When thin SiC layer, melted and quenched, on top of an fcc-Rh(111) surface (layer with 44 atoms nm⁻², mean of 2 structures, cell cross-section 100 Å²) is calculated with r2SCAN (remark: not checked against measurements; a learned potential made the layer), the fraction of reflected electrons that keep their in-plane wavevector is 0.40 and the fraction of electrons reflected into another band is 0.48.